Simulation summary

With a dielectric-dependent hybrid+SOC, we obtain for β-(Al0.25Ga0.75)2O3/β-AlGaO3, pseudomorphic on β-AlGaO3(010) (remark: this method failed a lab check: barrier for holes) a hole barrier from β-(Al0.25Ga0.75)2O3 into β-AlGaO3 of 0.087 eV. Calculations on NbRh3(100) on a Cu2ZnSnS4(100) substrate with r2SCAN+rVV10 with HSE06 band edges (remark: this method failed a lab check: a barrier's change between two metals on one substrate) yield an E_c − E_F at the interface of 0.56 eV and an E_F − E_v at the interface of 0.77 eV. With r2SCAN with HSE06 band edges, we obtain for TaC on CdZnTe2(001) (remark: this method failed a lab check: a barrier's change between two contacts on one III–V crystal; this method failed a lab check: a barrier's change between two nitrides or other such compounds on Si or Ge) an E_c − E_F at the interface of -0.02 eV and an E_F − E_v at the interface of 1.49 eV. With HSE06, we obtain for O_As at the TiN(001)/In0.5Ga0.5As(001) interface (1.44×10¹⁴ per cm²) (remark: an idealized interface; the same calculation in r2SCAN failed its lab check on Si and Ge) a dopant energy at the interface relative to that in bulk In0.5Ga0.5As of -1.89 eV. Calculations on interstitial H at the C54-TiSi2(010)/Si(001) interface (0.67×10¹⁴ per cm²) with r2SCAN (remark: an idealized interface; this method failed its lab check) yield an electron barrier change due to interface doping, Φ_Bn(doped) − Φ_Bn(clean) of -0.01 eV. Calculations on ScAs(100) on a Cs2PtC2(10-10) substrate with r2SCAN+rVV10 with HSE06 band edges (remark: this method failed a lab check: a barrier's change between two metals on one substrate) yield an E_c − E_F at the interface of 1.33 eV and an E_F − E_v at the interface of 0.18 eV. Calculations on Ag(100) covered by MgAl2O4(100) with r2SCAN+rVV10 (remark: an idealized interface; this method failed its lab check) yield an inverse interfacial capacitance density including ionic relaxation of -0.6 m²/F and an interface contribution to EOT (relaxed ions) of -0.2 Å. Calculations on Zr substituting for Co at the sevenfold-coordinated CoSi2(001)/Si(001) interface (1.69×10¹⁴ per cm²) with HSE06 (remark: another sort of site lies lower; the contact is strongly strained; a lone dopant may differ; an idealized interface; the same calculation in r2SCAN failed its lab check) yield an E(X_Co, interface) − E(X, main interface site) of 0.00 eV, an interfacial interstitial energy relative to the main interface site of -0.25 eV and an energy at the Co site in bulk CoSi2 relative to the main interface site of 3.16 eV. Calculations on Pm-3m VIr3(100) on Imma Zn2SnO4(001) [spinel (100)] with r2SCAN+rVV10 with HSE06 band edges (remark: this method failed a lab check: a barrier's change between two metals on one substrate) yield an E_c − E_F at the interface of 0.05 eV and an E_F − E_v at the interface of 2.77 eV. Calculations on AlGaAs (Al fraction 0.625)/AlAsP (P fraction 0.125), pseudomorphic on GaAs(110) with HSE06+SOC yield an electron barrier from Al0.625Ga0.375As into AlAs0.875P0.125 of -0.245 eV, a hole barrier from Al0.625Ga0.375As into AlAs0.875P0.125 of 0.280 eV, a computed band gap E_g of Al0.625Ga0.375As of 1.952 eV and a computed band gap E_g of AlAs0.875P0.125 of 1.987 eV. Calculations on SrMnO3(100) covered by MnS(100) with r2SCAN+rVV10 yield a W_sep of 2.20 J m-2, a minimum interfacial distance of 2.20 Å and an interface dipole barrier of -1.25 eV. With r2SCAN+rVV10, we obtain for LaRh2(111) covered by Ru(0001) a W_sep of 3.31 J m-2, a minimum interfacial distance of 2.63 Å and a contact potential difference (CPD) of 2.09 eV.